Computed values

rhombohedral LaSc3O6 (R3, #146), neutral La-site vacancy, supercell size: 40 atoms / r2SCAN / cell spin magnetic moment 3 μ_B / largest on-site spin moment 0.641 μ_B
orthorhombic TeSeO4 (Pmc2_1, #26) / RS-DDH / median of the optical transition energies 8.731 eV
rhombohedral W4C3 (R-3m, #166), (11-20) facet, 4.5 Å slab / r2SCAN+rVV10 / specific surface energy 2.94 J m-2
monoclinic ordered Sr1.5Ca1.5Sn5 (C2, #5) / PBEsol / cell volume per atom 28.9 Å³ per atom
Ag8Al3 (C2/m) / HSE06 / density of states within about 0.4 eV of the Fermi energy 0.231 states/eV per atom
trigonal BaMgAu2Zn2 (P-3m1, #164), (10-10) facet, 15.6 Å slab / HISS (remark: doubtful: it includes the strain energy of another functional's geometry) / specific surface energy 0.97 J m-2
tetragonal Ta16Cu2Au2Al3Ga (I422, #97) / PET-MAD-S 1.6 (machine-learned potential) / compression modulus 189 GPa
hexagonal BaGaAl (P-6m2, #187) / PBEsol / density of states within about 0.2 eV of the Fermi energy 0.716 states/eV per atom / ⟨v_F⟩ 2.764 10⁵ m/s / Voigt–Reuss–Hill shear modulus 25.76 GPa / Hill-averaged Young's modulus 63.53 GPa / C11 82.79 GPa / C12 32.40 GPa
rhombohedral Pd3Se8 (R-3, #148), neutral O in an interstitial position, supercell size: 44 atoms / r2SCAN+rVV10 / density of states within about 0.4 eV of the Fermi energy 0.516 states/eV per atom
tetragonal PbTe3 (P4/nmm, #129), Bi dopant on a Pb site, substituted fraction x = 1/8 / r2SCAN / density of states within about 0.4 eV of the Fermi energy 0.425 states/eV per atom
Mg5ZnO6 (R32), neutral Zn-on-Mg antisite (site 1 of 2), 48-atom cell / r2SCAN / mean radial displacement of the defect's first coordination shell (positive outward) 0.022 angstrom / largest displacement of a host atom 0.043 angstrom
ScHfRhZn (P4mm), (110) surface, 6.9 Å film / r2SCAN / specific surface energy 1.60 J m-2
trigonal copper barium tin sulfide (P3_121, #152), Se dopant on a S site (site 1 of 2), substituted fraction x = 1/12 / r2SCAN+D3(BJ) / substitution energy E_sub 0.36 eV
tetragonal Fe8S4Te3Se (I4mm, #107) / r2SCAN-L (remark: doubtful: it includes the strain energy of another functional's geometry) / ΔE_f -0.23 eV/atom
orthorhombic Nb2Mo3Si10 (Fmmm, #69), (001) facet, 11.4 Å slab / r2SCAN / mean NN distance 2.589 angstrom / distance between the top and bottom atomic planes of the slab 9.125 angstrom / separation of the closest pair of atoms 2.576 angstrom
Ca5PdAu4 (P4/mmm), (110) surface, 7.5 Å film / r2SCAN / mean NN distance 3.017 angstrom / distance between the top and bottom atomic planes of the slab 5.077 angstrom / separation of the closest pair of atoms 2.874 angstrom